DFT results

At the HISS+SOC level, a (10-10) slab of K<sub>4</sub>ZnSb<sub>2</sub> (R-3m) (slab thickness = 5.1 Å) shows an ionization potential of 2.1 eV.